First-principles data

* SrZnO2 (space group P3121, trigonal), (10-10)-oriented surface, 11.4 Å film: DFT (PBEsol) E_surf 1.0 J m-2
* Ti8C6SbAs (space group P2/m, monoclinic): DFT (PBEsol) calculated E_gap 0.0 eV
* In8Al (space group I4/mmm), (100) surface, 10.1 Å film: DFT (LDA) (remark: doubtful) N(E) within ~0.2 eV of E_F 0.460 states/eV per atom
* Ti3MoCu2 (space group P4/mmm, tetragonal), (101)-oriented surface, 11.8 Å film: DFT (r2SCAN) E_surf 2.4 J m-2